Calculated properties

NaLi2TlI4 [Cmmm] was studied in DFT (LDA) (remark: doubtful: the cell and its end members may not have kept one structure), where its enthalpy of mixing ΔH_mix from the Cmmm end members Na3TlI4 and Li3TlI4 equals 32.42 meV atom⁻¹.